Calculated properties

[r2SCAN+rVV10] Ba2Te3 (P-1, No. 2): shear modulus = 10 GPa, Young's modulus = 27 GPa
[r²SCAN] MnFeGa (P63/mmc, No. 194): shear modulus = 80 GPa, Young's modulus = 203 GPa
[r2SCAN+rVV10] Ag2SnF7 (C2/c, No. 15): shear modulus = 8 GPa, Young's modulus = 22 GPa
[r2SCAN+rVV10] HfAsTe (Immm, No. 71): shear modulus = 69 GPa, Young's modulus = 167 GPa
[r²SCAN] ScMn3Rh3P4 (P-6m2): shear modulus = 83 GPa, Young's modulus = 209 GPa
[r²SCAN] Zn4TeSe3 (R3m, No. 160): shear modulus = 29 GPa, Young's modulus = 74 GPa
[r²SCAN] FeRh3Al4 (Im-3m, No. 229): shear modulus = 125 GPa, Young's modulus = 310 GPa
[r2SCAN+rVV10] fluorite-type PtSn2: shear modulus = 28.6 GPa, Young's modulus = 79 GPa
[r2SCAN+U+rVV10] Zn5O2(AsO4)2 (P-1, No. 2): shear modulus = 38 GPa, Young's modulus = 105 GPa
[r2SCAN+rVV10] Ba2SrO3 (P-3m1, No. 164): shear modulus = 44 GPa, Young's modulus = 111 GPa
[r²SCAN] Zr5Bi (Cmmm, No. 65): shear modulus = 30 GPa, Young's modulus = 83 GPa
[r²SCAN] pentlandite-type Co9Se8: shear modulus = 47 GPa, Young's modulus = 108 GPa
[r²SCAN] NbV3O8 (Cm, No. 8): shear modulus = 56 GPa, Young's modulus = 151 GPa
[r²SCAN] molybdenum tetraphosphide (C2/c, No. 15): shear modulus = 105 GPa, Young's modulus = 253 GPa
[r²SCAN] Mn3Pt5 (Cmmm): shear modulus = 90 GPa, Young's modulus = 235 GPa
[GGA-PBEsol] LaMnSi2 (Cmcm, No. 63): shear modulus = 76 GPa, Young's modulus = 188 GPa